First-principles data

When the substitution of NH3 for H2O in aqueous [Co(NH3)4(H2O)2]²⁺ to form [Co(NH3)5(H2O)]²⁺ is calculated with r2SCAN-D4/SMD//B3LYP-D4 with 12 explicit outer waters (remark: the same calculation in ωB97M-V/SMD missed its lab check; the method's mean absolute error on like measurements is 1.9 log units), the log K for binding at 25 °C is 0.2.
We ran ωB97M-V/C-PCM//B3LYP-D4 with no outer waters on the aqueous equilibrium [Fe(CN)3(H2O)3] + CN⁻ ⇌ [Fe(CN)4(H2O)2]⁻ + H2O (ligand, in any protonation state: cyanide) (remark: the same calculation in ωB97M-V/SMD missed its lab check) and found that its log K for binding at 25 °C is 13.6.